Computed values

[PBEsol (partly with r2SCAN force constants) + T-matrix and Boltzmann transport] bixbyite indium(III) oxide (No. 206), Ge dopant on an In site, In(S6) site, q = +1, without phonon-carrier scattering (remark: the same calculation in r2SCAN missed its lab check on dopants that give free carriers; the defect's scattering is probably a little low): critical defect concentration for a 10% drop in κL at room temperature = 2.5e+20 cm^-3
[PBEsol (partly with r2SCAN force constants) + T-matrix and Boltzmann transport] c-silicon, Ni interstitial, neutral charge state (remark: the same calculation in r2SCAN missed its lab check; rough, as an atom is too loosely held to be harmonic): critical defect concentration for a 10% drop in κL at room temperature = 4.2e+18 cm^-3, critical defect concentration for a 50% drop in κL at room temperature = 8.9e+19 cm^-3
[r2SCAN + T-matrix and Boltzmann transport] ZnInGaO4 (indium gallium zinc oxide) (No. 160), Co dopant on a Ga site, charge-neutral defect with 2 unpaired electrons, ordered configuration, averaged over crystal directions (remark: this method missed its lab check; leaves out scattering by the defect's spin or reorientation; the real, disordered material conducts heat much less well): critical defect concentration for a 10% drop in κL at room temperature = 6.9e+20 cm^-3
[r2SCAN + T-matrix and Boltzmann transport] zinc-blende GeSi (F-43m), O on Ge's site, ordered model, neutral, O relaxed off the site, like an interstitial beside a vacancy (remark: this method missed its lab check; the real, disordered material conducts heat much less well): critical defect concentration for a 10% drop in κL at room temperature = 1.1e+18 cm^-3, critical defect concentration for a 50% drop in κL at room temperature = 1.8e+19 cm^-3
[PBEsol (partly with r2SCAN force constants) + T-matrix and Boltzmann transport] zincblende gallium(III) arsenide (No. 216), Ni interstitial, neutral charge state (remark: the same calculation in r2SCAN missed its lab check; rough, as an atom is too loosely held to be harmonic): critical defect concentration for a 10% drop in κL at room temperature = 1e+19 cm^-3, critical defect concentration for a 50% drop in κL at room temperature = 2.2e+20 cm^-3
[HSE06 (partly with r2SCAN force constants) + T-matrix and Boltzmann transport] cassiterite (stannic oxide), Zr dopant on a Sn site, uncharged defects, mean over crystal directions (remark: the same calculation in r2SCAN missed its lab check): critical defect concentration for a 10% drop in κL at room temperature = 1.8e+20 cm^-3
[r2SCAN + T-matrix and Boltzmann transport] cubic aluminium phosphide, V_P, q = +1, without phonon-carrier scattering (remark: this method missed its lab check on dopants that give free carriers; the defect's scattering is probably a little low; a lower structure may have been missed; this charge state may not be the stable one; rough, as an atom is too loosely held to be harmonic): critical defect concentration for a 10% drop in κL at room temperature = 1.8e+18 cm^-3, critical defect concentration for a 50% drop in κL at room temperature = 3.7e+19 cm^-3
[r2SCAN + T-matrix and Boltzmann transport] C (Fd-3m), F on C's site, charge +1, no free-carrier scattering (remark: this method missed its lab check on dopants that give free carriers): critical defect concentration for a 10% drop in κL at room temperature = 1.8e+18 cm^-3, critical defect concentration for a 50% drop in κL at room temperature = 2.6e+19 cm^-3
[r2SCAN + T-matrix and Boltzmann transport] cubic gallium(III) phosphide, Ge dopant on a Ga site, q = +1, without phonon-carrier scattering (remark: this method missed its lab check on dopants that give free carriers; the defect's scattering is probably a little low): critical defect concentration for a 10% drop in κL at room temperature = 1.4e+20 cm^-3
[r2SCAN + T-matrix and Boltzmann transport] β-Si3N4 (P63/m), Y on Si's site, charge -1, no free-carrier scattering, averaged over directions (remark: this method missed its lab check on dopants that give free carriers; the defect's scattering is probably a little low; this method makes the pure crystal's conductivity far too high; a defect's relative effect may be much too large): critical defect concentration for a 10% drop in κL at room temperature = 1.5e+18 cm^-3, critical defect concentration for a 50% drop in κL at room temperature = 2.3e+19 cm^-3
[HSE06 (partly with r2SCAN force constants) + T-matrix and Boltzmann transport] alpha-aluminum oxide (No. 167), Ge dopant on an Al site, direction-averaged, defect charge +1, carrier-phonon scattering not included (remark: the same calculation in r2SCAN missed its lab check on dopants that give free carriers; the defect's scattering is probably a little low): critical defect concentration for a 10% drop in κL at room temperature = 7.4e+19 cm^-3
[r2SCAN + T-matrix and Boltzmann transport] 4H-silicon carbide, Co dopant on a C site, polytype 4H, site C(k), defect charge -1, Co relaxed off-site (akin to interstitial + adjacent vacancy), scattering by free carriers excluded, direction-averaged (remark: this method missed its lab check on dopants that give free carriers; the defect's scattering is probably a little low): critical defect concentration for a 10% drop in κL at room temperature = 1.9e+18 cm^-3, critical defect concentration for a 50% drop in κL at room temperature = 3.5e+19 cm^-3
[HSE06 (partly with r2SCAN force constants) + T-matrix and Boltzmann transport] zincblende aluminum arsenide (No. 216), Zn interstitial, q = +2, without phonon-carrier scattering (remark: the same calculation in r2SCAN missed its lab check on dopants that give free carriers; the defect's scattering is probably a little low): critical defect concentration for a 10% drop in κL at room temperature = 3.8e+18 cm^-3, critical defect concentration for a 50% drop in κL at room temperature = 5e+19 cm^-3
[r2SCAN + T-matrix and Boltzmann transport] cubic boron phosphide, Mg dopant on a B site, q = -1, without phonon-carrier scattering (remark: this method missed its lab check on dopants that give free carriers): critical defect concentration for a 10% drop in κL at room temperature = 1.8e+18 cm^-3, critical defect concentration for a 50% drop in κL at room temperature = 3.8e+19 cm^-3
[r2SCAN + T-matrix and Boltzmann transport] rocksalt magnesia, Fe dopant on a Mg site, net charge: +1, unpaired electrons: 5, free-carrier scattering omitted (remark: this method missed its lab check on dopants that give free carriers; the defect's scattering is probably a little low; leaves out scattering by the defect's spin or reorientation): critical defect concentration for a 10% drop in κL at room temperature = 5.7e+19 cm^-3
[PBEsol (partly with r2SCAN force constants) + T-matrix and Boltzmann transport] diamond-cubic Ge (Fd-3m), Br on Ge's site, charge +1, no free-carrier scattering (remark: the same calculation in r2SCAN missed its lab check on dopants that give free carriers; rough, as its electronic state depends on the k-points; the host's gap nearly or wholly closes in this functional): critical defect concentration for a 10% drop in κL at room temperature = 5.2e+18 cm^-3, critical defect concentration for a 50% drop in κL at room temperature = 9.8e+19 cm^-3
[r2SCAN + T-matrix and Boltzmann transport] monoclinic hafnia, In dopant on a Hf site, direction-averaged, defect charge -1, carrier-phonon scattering not included (remark: this method missed its lab check on dopants that give free carriers; the defect's scattering is probably a little low; the host's anharmonic force constants fit less well than usual): critical defect concentration for a 10% drop in κL at room temperature = 2.3e+20 cm^-3
[r2SCAN + T-matrix and Boltzmann transport] cubic boron nitride, P dopant on a B site, neutral charge state (remark: this method missed its lab check): critical defect concentration for a 10% drop in κL at room temperature = 5.1e+18 cm^-3, critical defect concentration for a 50% drop in κL at room temperature = 7.6e+19 cm^-3
[HSE06 (partly with r2SCAN force constants) + T-matrix and Boltzmann transport] α-Ga2O3 (R-3c), As on Ga's site, neutral, averaged over directions (remark: the same calculation in r2SCAN missed its lab check; may not be converged in the phonon mesh): critical defect concentration for a 10% drop in κL at room temperature = 5.3e+19 cm^-3
[HSE06 (partly with r2SCAN force constants) + T-matrix and Boltzmann transport] w-aluminum nitride, Fe dopant on an Al site, defects with charge -1 and 4 unpaired electrons, no phonon scattering by free carriers, mean over crystal directions (remark: the same calculation in r2SCAN missed its lab check on dopants that give free carriers; the defect's scattering is probably a little low; leaves out scattering by the defect's spin or reorientation): critical defect concentration for a 10% drop in κL at room temperature = 4.2e+18 cm^-3, critical defect concentration for a 50% drop in κL at room temperature = 6.3e+19 cm^-3
[HSE06 (partly with r2SCAN force constants) + T-matrix and Boltzmann transport] zincblende indium(III) phosphide, Te dopant on a P site, q = +1, without phonon-carrier scattering (remark: the same calculation in r2SCAN missed its lab check on dopants that give free carriers; the defect's scattering is probably a little low): critical defect concentration for a 10% drop in κL at room temperature = 1.6e+18 cm^-3, critical defect concentration for a 50% drop in κL at room temperature = 4.4e+19 cm^-3
[HSE06 (partly with r2SCAN force constants) + T-matrix and Boltzmann transport] cubic boron arsenide, Sb dopant on a B site, q = +2, without phonon-carrier scattering (remark: the same calculation in r2SCAN missed its lab check on dopants that give free carriers; from a small supercell, whose images affect the defect strongly): critical defect concentration for a 10% drop in κL at room temperature = 4.5e+17 cm^-3, critical defect concentration for a 50% drop in κL at room temperature = 4.9e+18 cm^-3